Simulation summary

We ran r²SCAN+U on RbK2PuI8 (space group P-1) and found that its occupation n_4p per Rb atom is 6.0, its barycentre of the filled part of the Rb 4p band referenced to the Fermi energy is -10.76 eV, its occupation n_3p per K atom is 6.0, its barycentre of the filled part of the K 3p band referenced to the Fermi energy is -13.47 eV, its occupation n_6d per Pu atom is 2.3 and its occupation n_5f per Pu atom is 5.3.
We ran r²SCAN on IrNa$_2$Rb$_3$O$_6$ (space group C2/m) and found that its occupation n_4p per Rb atom is 5.9, its barycentre of the filled part of the Rb 4p band referenced to the Fermi energy is -10.86 eV, its occupation n_5d per Ir atom is 5.9, its barycentre of the filled part of the Ir 5d band referenced to the Fermi energy is -5.56 eV, its occupation n_2p per O atom is 5.0 and its barycentre of the filled part of the O 2p band referenced to the Fermi energy is -2.41 eV.
When KCoS$_2$O$_8$ (space group C2/m) is calculated with r²SCAN+U, the occupation n_2p per O atom is 4.9 and the oxygen 2p band centre (filled states only, valence band top at zero) is -2.93 eV.
When IrCa$_7$N$_6$ (space group Ibam) is calculated with r²SCAN, the occupation n_5d per Ir atom is 6.9, the iridium 5d band centre (filled states only, valence band top at zero) is -4.13 eV, the occupation n_2p per N atom is 4.6 and the nitrogen 2p band centre (filled states only, valence band top at zero) is -2.41 eV.
We ran r²SCAN on SnAuPd$_6$ (space group P4/mmm) and found that its occupation n_5p per Sn atom is 2.4 and its barycentre of the filled part of the Sn 5p band referenced to the Fermi energy is -4.24 eV.
When Zn$_3$Pt$_2$NiY$_3$ (space group P-62m) is calculated with r²SCAN, the occupation n_4d per Y atom is 2.3, the barycentre of the filled part of the Y 4d band referenced to the Fermi energy is -2.70 eV, the occupation n_3d per Ni atom is 9.0, the barycentre of the filled part of the Ni 3d band referenced to the Fermi energy is -1.72 eV, the occupation n_5d per Pt atom is 9.1 and the barycentre of the filled part of the Pt 5d band referenced to the Fermi energy is -3.66 eV.
When K2RuONBr5 (space group Pnma) is calculated with r²SCAN+rVV10, the occupation n_2p per N atom is 2.6, the nitrogen 2p band centre (filled states only, valence band top at zero) is -8.06 eV, the occupation n_4p per Br atom is 5.5 and the bromine 4p band centre (filled states only, valence band top at zero) is -1.88 eV.
We ran r²SCAN+rVV10 on ordered Cs$_{0.5}$K$_{0.5}$Au$_2$P (space group I-4m2) and found that its occupation n_5p per Cs atom is 6.0, its cesium 5p band centre (filled states only, valence band top at zero) is -9.32 eV, its occupation n_3p per K atom is 6.0, its potassium 3p band centre (filled states only, valence band top at zero) is -15.16 eV, its occupation n_5d per Au atom is 9.6 and its gold 5d band centre (filled states only, valence band top at zero) is -4.19 eV.
We ran r²SCAN on Ru$_2$LaCP (space group Cmcm) and found that its occupation n_5d per La atom is 2.2, its occupation n_4f per La atom is 0.2, its barycentre of the filled part of the La 4f band referenced to the Fermi energy is -2.47 eV, its occupation n_4d per Ru atom is 7.2, its barycentre of the filled part of the Ru 4d band referenced to the Fermi energy is -3.05 eV and its occupation n_2p per C atom is 2.9.
We ran r²SCAN on HfRh6Zn5 (space group Cmmm) and found that its occupation n_5d per Hf atom is 3.0, its barycentre of the filled part of the Hf 5d band referenced to the Fermi energy is -3.17 eV, its occupation n_4d per Rh atom is 8.6, its barycentre of the filled part of the Rh 4d band referenced to the Fermi energy is -2.21 eV, its occupation n_3d per Zn atom is 10 and its barycentre of the filled part of the Zn 3d band referenced to the Fermi energy is -6.85 eV.
We ran r²SCAN+U on vanadium sesquioxide (V$_2$O$_3$) (space group P-1) and found that its occupation n_3d per V atom is 3.1, its vanadium 3d band centre (filled states only, valence band top at zero) is -2.57 eV, its occupation n_2p per O atom is 5.0 and its oxygen 2p band centre (filled states only, valence band top at zero) is -4.71 eV.
When UKRbS$_4$ (space group Cmcm) is calculated with r²SCAN+rVV10, the occupation n_4p per Rb atom is 6.0, the rubidium 4p band centre (filled states only, valence band top at zero) is -10.12 eV, the occupation n_3p per K atom is 6.0, the potassium 3p band centre (filled states only, valence band top at zero) is -13.25 eV, the occupation n_6d per U atom is 3.0 and the occupation n_5f per U atom is 2.8.
We ran r²SCAN on Ti$_6$Bi$_7$CaO$_{24}$ (space group P1) and found that its occupation n_6s per Bi atom is 1.7, its bismuth 6s band centre (filled states only, valence band top at zero) is -8.39 eV, its occupation n_6p per Bi atom is 1.3, its bismuth 6p band centre (filled states only, valence band top at zero) is -3.99 eV, its occupation n_3d per Ti atom is 2.0 and its titanium 3d band centre (filled states only, valence band top at zero) is -3.49 eV.
We ran r²SCAN on Sn$_3$PtBa$_2$ (space group Fmmm) and found that its occupation n_5p per Sn atom is 3.2 and its barycentre of the filled part of the Sn 5p band referenced to the Fermi energy is -2.23 eV.
We ran r²SCAN on Eu$_2$As$_6$O$_{11}$ (space group P1) and found that its occupation n_4p per As atom is 1.7, its arsenic 4p band centre (filled states only, valence band top at zero) is -7.14 eV, its occupation n_2p per O atom is 4.6 and its oxygen 2p band centre (filled states only, valence band top at zero) is -6.33 eV.
We ran r²SCAN on RhZr$_2$Si (space group Amm2) and found that its occupation n_4d per Zr atom is 3.0, its barycentre of the filled part of the Zr 4d band referenced to the Fermi energy is -2.37 eV, its occupation n_4d per Rh atom is 8.3, its barycentre of the filled part of the Rh 4d band referenced to the Fermi energy is -3.23 eV, its occupation n_3p per Si atom is 3.1 and its barycentre of the filled part of the Si 3p band referenced to the Fermi energy is -3.19 eV.
When BiIn$_3$Ba (space group I4mm) is calculated with r²SCAN+rVV10, the occupation n_5p per Ba atom is 6.0, the barycentre of the filled part of the Ba 5p band referenced to the Fermi energy is -14.56 eV, the occupation n_5s per In atom is 1.2, the barycentre of the filled part of the In 5s band referenced to the Fermi energy is -5.40 eV, the occupation n_5p per In atom is 2.1 and the occupation n_6s per Bi atom is 1.8.
We ran r²SCAN+U on Mn$_7$WP$_{12}$O$_{48}$ (space group P1) and found that its occupation n_3d per Mn atom is 4.7, its barycentre of the filled part of the Mn 3d band referenced to the Fermi energy is -4.24 eV, its occupation n_5d per W atom is 3.0, its barycentre of the filled part of the W 5d band referenced to the Fermi energy is -5.71 eV, its occupation n_3p per P atom is 1.0 and its barycentre of the filled part of the P 3p band referenced to the Fermi energy is -5.21 eV.
We ran r²SCAN+rVV10 on Bi$_6$CaBa$_3$Se$_{13}$ (space group P2$_1$/m) and found that its occupation n_5p per Ba atom is 6.0, its barium 5p band centre (filled states only, valence band top at zero) is -12.63 eV, its occupation n_6s per Bi atom is 2.0, its bismuth 6s band centre (filled states only, valence band top at zero) is -10.35 eV, its occupation n_6p per Bi atom is 2.3 and its occupation n_4p per Se atom is 4.8.
We ran r²SCAN on In$_2$Zr$_8$C$_3$N$_3$ (space group P-3m1) and found that its occupation n_2p per C atom is 3.3, its barycentre of the filled part of the C 2p band referenced to the Fermi energy is -3.06 eV, its occupation n_2p per N atom is 4.1 and its barycentre of the filled part of the N 2p band referenced to the Fermi energy is -5.31 eV.
We ran r²SCAN+rVV10 on monoclinic potassium hexachlorotellurate and found that its occupation n_3p per K atom is 6.0, its potassium 3p band centre (filled states only, valence band top at zero) is -12.09 eV, its occupation n_5s per Te atom is 2.0, its tellurium 5s band centre (filled states only, valence band top at zero) is -10.48 eV, its occupation n_5p per Te atom is 2.6 and its occupation n_3p per Cl atom is 5.5.
We ran r²SCAN on TiCr$_2$In$_2$S$_6$ (space group C2/m) and found that its occupation n_5s per In atom is 1.7, its indium 5s band centre (filled states only, valence band top at zero) is -3.80 eV, its occupation n_5p per In atom is 1.0, its occupation n_3d per Cr atom is 4.7, its chromium 3d band centre (filled states only, valence band top at zero) is -2.86 eV and its occupation n_3d per Ti atom is 2.6.
We ran r²SCAN on Ga$_4$Pt$_7$Y$_3$ (space group C2/m) and found that its occupation n_4d per Y atom is 2.0, its barycentre of the filled part of the Y 4d band referenced to the Fermi energy is -3.17 eV, its occupation n_5d per Pt atom is 9.0, its barycentre of the filled part of the Pt 5d band referenced to the Fermi energy is -3.65 eV, its occupation n_4s per Ga atom is 1.2 and its barycentre of the filled part of the Ga 4s band referenced to the Fermi energy is -7.42 eV.
We ran r²SCAN on Tl$_3$Rb$_5$O (space group Cmcm) and found that its occupation n_4p per Rb atom is 5.9, its rubidium 4p band centre (filled states only, valence band top at zero) is -12.68 eV, its occupation n_6s per Tl atom is 1.5, its thallium 6s band centre (filled states only, valence band top at zero) is -5.73 eV, its occupation n_6p per Tl atom is 2.0 and its thallium 6p band centre (filled states only, valence band top at zero) is -1.26 eV.